Calculated properties

a-Al₂O₃ functionalized with OH at 7.2 groups/nm², C atom (in a molecule with no bond to the surface; bonded to H, 2 C and Ru; one of 10 alike) of intact adsorbed RuCp2, adsorbed at a surface density of 0.90 × 10¹⁴ per cm²; r2SCAN+rVV10 (remark: one small patch, and a learned potential made the glass; the surface is metastable, as it has a lower form); bond length C-H: 1.08 Å; bond length C-C: 1.43 Å; bond length C-Ru: 2.18 Å; height above the adsorbate-free surface's top heavy atom: 0.2 Å
clean, dimerized Si₀.₅Ge₀.₅(100) with p(2x2) dimer buckling, C atom (bonded to 3 H and C; one of 2 alike) of intact adsorbed Ru(EtCp)2, adsorbed at a surface density of 0.82 × 10¹⁴ per cm²; r2SCAN+rVV10 (remark: one random arrangement of the alloy; partly dissociated, with a bond stretched by over 18%); bond length C-H: 1.09 Å; bond length C-C: 1.53 Å; height above the adsorbate-free surface's top heavy atom: 3.4 Å
Ru(0001) surface with a monolayer of hydrogen adsorbed at fcc hollow sites, C atom (in a molecule with no bond to the surface; bonded to H, O and C) of intact adsorbed benzaldehyde, adsorbed at a surface density of 0.99 × 10¹⁴ per cm²; r2SCAN+rVV10; bond length C-H: 1.11 Å; bond length C-O: 1.21 Å; bond length C-C: 1.47 Å; height above the adsorbate-free surface's top heavy atom: 3.6 Å
monoclinic HfO₂(001) hydroxylated to 7.6 bridged OH groups/nm², C atom (in C7H11HfN; bonded to H, 2 C and Hf; one of 5 alike) of the adsorbed product of the step O-H* + O-Hf(C5H5)(NMe2)2* → (O)2Hf(C5H5)(NMe2)* + HNMe2 (earlier: HfCp(NMe2)3 binds at O-H and loses NMe2 as HNMe2), adsorbed at a surface density of 0.95 × 10¹⁴ per cm²; r2SCAN+rVV10 (remark: the product may have lower forms); bond length C-H: 1.08 Å; shortest bond length C-C: 1.41 Å; longest bond length C-C: 1.42 Å; bond length C-Hf: 2.57 Å; height above the adsorbate-free surface's top heavy atom: 3.5 Å